With HSE06 on r²SCAN+rVV10 geometries, we obtain for O-deficient monoclinic Hf0.5Zr0.5O2 (P21/c) with 3.12% of O sites vacant and uncompensated (epitaxially strained to the (111) plane of the polar phase at 0% biaxial strain, in its own lowest-energy orientation, single Hf16Zr16O62 SQS) (remark: not checked against measurements; the monoclinic phase is strongly distorted) an offset of the highest occupied level from that of the polar Pca2_1 film, aligned at the anions of 0.47 eV and a ΔE_C relative to the polar Pca21 film (aligned at the anions) of -0.05 eV.

With HSE06 on r²SCAN+rVV10 geometries, we obtain for Al-substituted polar orthorhombic HfO2 with Al on 12.5% of cation sites and 3.12% of the O sites vacant to compensate it (epitaxially strained to the (001) plane of the polar phase at -2% biaxial strain, in its own lowest-energy orientation, single Hf28Al4O62 SQS) (remark: not checked against measurements; a more distorted form of the stress-free polar phase is lower) an offset of the highest occupied level from that of the polar Pca2_1 film, aligned at the anions of -0.05 eV and a ΔE_C relative to the polar Pca21 film (aligned at the anions) of -0.03 eV.

With HSE06 on r²SCAN+rVV10 geometries, we obtain for polar orthorhombic (Pca21) ZrO2 with Er on 6.25% of the cation sites and compensating vacancies on 1.56% of the O sites (clamped to the polar phase's (111) plane at +2% biaxial strain, in its own lowest orientation, one quasi-random Zr30Er2O63 cell) (remark: not checked against measurements; 4f levels left out) an offset of the highest occupied level from that of the polar Pca2_1 film, aligned at the anions of 0.00 eV and a ΔE_C relative to the polar Pca21 film (aligned at the anions) of 0.00 eV.

Calculations on polar orthorhombic (Pca21) HfO2 with La on 12.5% of the cation sites and compensating vacancies on 3.12% of the O sites (clamped to the polar phase's (001) plane at +2% biaxial strain, in its own lowest orientation, one quasi-random Hf28La4O62 cell) with HSE06 on r²SCAN+rVV10 geometries (remark: not checked against measurements; the polar phase is strongly distorted) yield an offset of the highest occupied level from that of the polar Pca2_1 film, aligned at the anions of -0.02 eV and a ΔE_C relative to the polar Pca21 film (aligned at the anions) of 0.04 eV.